Simulation summary

Calculations on a freestanding sheet of MoSnS4 with DFT (PBE) yield a work function of 6.14 eV.
With DFT (PBE), we obtain for a freestanding sheet of SnVS2Se2 (remark: doubtful) a work function of 5.56 eV.
Calculations on a sheet of TaWTe4 (+3% biaxial strain in its plane) with r2SCAN meta-GGA yield a work function of 5.01 eV.
With DFT (PBEsol), we obtain for a freestanding sheet of SnZrHf2Se8 (+1% in-plane biaxial strain) a work function of 5.77 eV.